Q: What does r²SCAN on HSE06 geometries give for Al on Hf's site next to F on O's site in monoclinic HfO2 (P21/c) (charge +1, spin 1/2, on the O site with 3 Hf at a mean 2.08 Å, about C1 symmetry, nucleus: Hf with 6 O at 2.02 to 2.23 Å and 1 F at 2.21 Å, 2.19 Å from the atom with the most spin) (remark: a lower, rearranged state exists; the isotropic part lacks core polarization)?
A: The isotropic component of the ¹⁷⁷Hf hyperfine tensor is -13.1 MHz and the ¹⁷⁷Hf dipolar HFC A<sub>dip</sub> (A∥ = A<sub>iso</sub> + 2A_dip) is 0.88 MHz.